First-principles data

scission of chemisorbed CH3F into adsorbed CH3 and adsorbed F on CsCl-type RuSi(110) with Ru/Si termination by r2SCAN+rVV10//rev-vdW-DF2 (remark: not checked against measurements) → ΔrE for separately adsorbed species -1.07 eV
Si in Fd-3m, under uniaxial compression along [111], all other stress components relaxed by DFT-r2SCAN → lateral strain normal to both the load axis and [1-10] at 0.8% axial compression 0.1 %, lateral strain normal to both the load axis and [1-10] at 2% axial compression 0.4 %, lateral strain normal to both the load axis and [1-10] at 4% axial compression 0.7 %, lateral strain normal to both the load axis and [1-10] at 6% axial compression 1.2 %, lateral strain normal to both the load axis and [1-10] at 8% axial compression 1.6 %, lateral strain normal to both the load axis and [1-10] at 10% axial compression 2.0 %
the gas-phase dissociative electron attachment e⁻ + Si2Me6 → SiMe2(SiMe3)⁻ + CH3 by B2GP-PLYP-D3(BJ)//ωB97X-D3(BJ) (remark: not checked against measurements) → thermodynamic threshold (T = 0 K) 2.61 eV
Sn-decorated (10-12)[1-210] symmetric tilt grain boundary in hcp Ru, occupying Ru lattice sites, 2.92 solutes per nm² by r2SCAN + Landauer transport (remark: this method missed its lab check on pure metals' clean boundaries; may not be converged) → excess specific resistance relative to the clean boundary 0.105 fΩ m², area-specific resistance 0.649 fΩ m², average reflection probability R 53.0 %, area-normalised Landauer conductance, G/A 0.8171 ×10¹⁵ S/m²
amorphous In-Ga-Zn-O (In:Ga:Zn = 4:2:3), O atom (of those within 4 Å) whose 1s level changes most at an O vacancy holding one H (charge +1) by LAK ΔSCF on r2SCAN geometries (remark: not checked against measurements; a learned potential made the glass; without the cell's charged background, about 0.2 eV higher per unit of positive charge; some sites include a lasting rearrangement of the glass) → avg. ΔBE(O 1s) (18 sites, vs. mean O BE of the defect-free film) 0.19 eV, O 1s BE shift vs. the defect-free film's O mean (lowest of 18 sites) -0.35 eV, maximum ΔEB(O 1s) over 18 sites, referenced to the mean for O in the defect-free film 0.75 eV
bare C54-TiSi2(001), reaction [C4H9S]* + Ru(tmm)(CO)3 → [C4H9S]Ru(tmm)(CO)2* + CO (Ru(tmm)(CO)3 = tricarbonyl(trimethylenemethane)ruthenium) at a full inhibitor layer of butanethiol (bound by BuSH → C4H9S* + H*; 5.1 per nm²), 1.57 nm² cell, gas at 10 Pa by transition-state theory on rev-vdW-DF2//r2SCAN+rVV10 (remark: not checked against measurements; a structure isn't fully relaxed; from a constrained structure, not a true saddle; the slab has a lower form; with estimated vibrations) → log10 of the first-order rate constant for reaction of the adsorbed species, in s⁻¹, at 250 °C -33.4
gas-phase dissociative electron attachment e⁻ + GeMe3(NH2) → GeMe2(NH2)⁻ + CH3 by B2GP-PLYP-D3(BJ)//ωB97X-D3(BJ) (remark: not checked against measurements) → thermodynamic threshold (T = 0 K) 2.11 eV
the gas-phase reaction SbMe2(iBu) → SbMe2 + iBu by a collision-limit estimate on ωB97M-V//PBE0-D3(BJ) (remark: not checked against measurements) → log10 k∞ (s⁻¹), upper bound, 200 °C -6.5, log10 k∞ (s⁻¹), upper bound, 300 °C -1.8, log10 k∞ (s⁻¹), upper bound, 400 °C 1.4
hexafluoroacetylacetone (enol) adsorbed on bare Rh(111), molecular adsorption, coverage 1.01 nm⁻² by r2SCAN+rVV10 → net QTAIM charge of the adsorbate -0.79 e, adsorbate-induced work-function shift, Δφ 0.16 eV
amorphous Al2O3 with 7.2 OH per nm², reaction O-H* + Hf(OtBu)4 → O-Hf(OtBu)3* + tBuOH (Hf(OtBu)4 = tetrakis(tert-butoxo)hafnium), 2.22 nm² cell, gas at 10 Pa by transition-state theory on rev-vdW-DF2//r2SCAN+rVV10 (remark: this method missed its lab check on sticking probabilities; an approximate top, which may be no true saddle; includes a surface proton's move; one patch of a glass that a learned potential made; other bonds change too; the slab has a lower form) → base-10 logarithm of the per-site net rate in s⁻¹ at 150 °C, assuming no competing reactions 4.1, base-10 logarithm of the per-site net rate in s⁻¹ at 250 °C, assuming no competing reactions 4.0, base-10 logarithm of the per-site net rate in s⁻¹ at 350 °C, assuming no competing reactions 2.6, base-10 logarithm of the per-site net rate in s⁻¹ at 450 °C, assuming no competing reactions 1.0
β-Si3N4(0001) with 6.0 NH2 and 6.0 NH per nm², etch step (*N)2(*NH)Si(NH2) + SF4(g) → (*N)2(*NH)SiF + SF3(NH2)(g) (SF4 replacing NH2), 1.50 nm² cell by RPBE//r2SCAN+rVV10 (remark: r2SCAN+rVV10 missed its lab check on barriers) → energy barrier from the adsorbed state 1.81 eV, transition state energy with respect to the separated reactants 1.73 eV, energy barrier of the back reaction from the adsorbed products 3.34 eV
TaB2 in P6/mmm by PBEsol on r2SCAN geometries → formation energy from the elements -0.71 eV/atom; vs measured: formation enthalpy = -209.2 kJ/mol (hexagonal, 298 K)